DFT results

rev-vdW-DF2 on r²SCAN+rVV10 geometries predicts that the reaction Si-O + H2 → Si-H + H-O of one molecule with one Si-O bond in borosilicate glass with a 4:15 molar ratio of boron to silicon (model composition Si$_{30}$B$_8$O$_{72}$) (at the bond with the lowest transition state found) (remark: barely checked against measurements; the glass is a bond-switching model; probably about 0.2 eV too low, to judge by coupled cluster on molecules) has an activation energy E$_a$ from the lowest-energy pre-reaction state at the bond of 1.99 eV. r²SCAN+rVV10 predicts that the etch step (*N)2(*NH)Si(NH2) + HF(g) + H2O(g) → (*N)(*NH)SiF(NH2) + *NH + H2O(g) (HF breaking the Si-N back bond (to *N), with H2O as the proton's relay) on β-Si3N4(0001) with 6.0 NH2 and 6.0 NH per nm² (1.50 nm² cell) (remark: this method missed its lab check on barriers) has a forward activation barrier starting from the adsorbed reactant of 2.33 eV, an E$_{TS}$ − E$_{separated}$ reactants of 0.82 eV and an energy barrier of the back reaction from the adsorbed products of 0.83 eV. r²SCAN+rVV10 predicts that the reaction PH2* + H* → PH* + H2(g) (elimination from an adsorbed fragment; the group's H leaves with the other site's H) at neighbouring atoms of two dimers in one row (Ge-PH2 and Ge-H) on H-terminated Ge(001)-(2×1) except at the reaction site (2.56 nm² cell) (remark: not checked against measurements; a spin crossing wasn't calculated) has an E$_a$ of 2.05 eV. HSE06-D3(BJ)//r²SCAN+rVV10 with a ωB97M-V cluster correction predicts that the reaction Si-H* + ZrI4 → Si-ZrI3* + HI (ligand exchange on a hydrogen-ended surface) on Si(100)-(2×1), with one H on each dimer atom (1.18 nm² cell) (remark: not checked against measurements) has an E(TS) − E(adsorbed reactants) of 1.91 eV, a barrier height measured from the separated reactants of 1.19 eV, a back-reaction barrier from the surface-bound products of 0.30 eV and an effective barrier with desorption included (largest climb from any state to a later one along the reaction path) of 1.91 eV. rev-vdW-DF2//r²SCAN+rVV10 gives the ligand transfer F* + Htfac → tfac* + HF (tfac = trifluoroacetylacetonate), which hands tfac to a top Li atom (originally bonded to 5 F) on LiF(100) (1.18 nm² cell) (remark: r2SCAN+rVV10 missed its lab check on barriers; a higher saddle may lie on the way; a lower path may exist; the barrier may be largely the molecule's release from another site; the saddle may be that of another motion) a forward activation barrier starting from the adsorbed reactant of 1.85 eV, an E$_{TS}$ − E$_{separated}$ reactants of 1.34 eV and an energy barrier of the back reaction from the adsorbed products of 0.17 eV. rev-vdW-DF2//r²SCAN+rVV10 gives the reaction Cl* + H* → HCl(g) (recombinative desorption) at neighbouring atoms of two dimers in one row (Ge-Cl and Ge-H) on otherwise clean Ge(001)-2×1 having one P atom as dimer partner of the first atom (2.56 nm² cell) (remark: r2SCAN+rVV10 missed its lab check on barriers) an E$_a$ of 1.57 eV, a reverse barrier height with respect to the products in their adsorbed state of 0.19 eV and an overall reaction barrier, maximum energy rise from any state to a subsequent state, including product desorption of 1.71 eV. r²SCAN+rVV10 predicts that the reaction O-H* + Si(OMe)4 → O-Si(OMe)3* + MeOH (first ligand exchange) on α-cristobalite SiO2(101) with 4.9 single silanols per nm² (1.63 nm² cell) (remark: this method missed its lab check on barriers; a higher saddle may lie on the way) has an E(TS) − E(adsorbed reactants) of 1.10 eV, a barrier height measured from the separated reactants of -0.03 eV and a back-reaction barrier from the surface-bound products of 0.94 eV. r²SCAN+rVV10 gives the etch step *Co + *F → CoF(g) (the Co is an adatom, and takes F from the terrace) on Co(0001) with 1.2 F per nm² on its terrace (0.84 nm² cell) (remark: not checked against measurements) an activation barrier from an intermediate of 0.32 eV and an energy barrier of the back reaction from the adsorbed products of 0.27 eV.